Si(110), with one H on each top Si atom, etch step Br2(g) → Br (on a further Si) + Br (on the site's own Si), with the surface's Si-Si parted, and Si-H formed (the first reaction of Br2 near the Si-H end group's bond of (*Si)(*SiH)2SiH), 1.25 nm² cell by HSE06-D3(BJ)//r²SCAN+rVV10 (remark: its k-points omit Γ, so the gap may be too wide) => calculated initial thin-slab band gap including surface states 2.51 eV, energy of the highest occupied state of the initial slab, referenced to vacuum -5.54 eV, lowest unoccupied level of the slab relative to the vacuum level before reaction -3.03 eV, calculated band gap of the thin slab at the transition state, including surface states 1.85 eV, calculated thin-slab energy gap with the products still on the surface, taking surface states into account 1.63 eV
amorphous HfO2 with 6.7 F atoms/nm², C atom (bonded to 3 H and Ga; C-Ga 1.94 Å) of intact adsorbed GaMe3, adsorption density 0.84 nm⁻² by HSE06 ΔSCF on r²SCAN+rVV10 geometries (remark: its lab check passed, but had no case like this; one small patch, and a learned potential made the glass; the surface is metastable, as it has a lower form) => C 1s BE (vs. E_vac of the adsorbate-free surface, one-point calibration to experiment) 288.78 eV
Ag (Fm-3m), W on Ag's site at the 1/2⟨110⟩ edge dislocation, Burgers vector 1/2⟨110⟩, line along ⟨112⟩, glide plane (111), one defect per 9.9 Å of line by RPBE on PBEsol geometries (remark: the same calculation in r2SCAN missed its lab check; relaxed with another moment than this method's; only the best place tried, as it's hardly bound or is repelled) => E_b to the dislocation, positive if attractive -0.02 eV
the reaction CH3OH* → CH3O* + H* on Mo(110) precovered with 8.0 O per nm², 1.12 nm² cell by harmonic transition-state theory on RPBE//rev-vdW-DF2 => log10 of the forward rate constant in s⁻¹ at 200 °C 6.8, log10 of the forward rate constant in s⁻¹ at 300 °C 8.0, log10 of the forward rate constant in s⁻¹ at 400 °C 8.8, log10 k_b (s⁻¹ per site, unit coverages) at 300 °C -0.9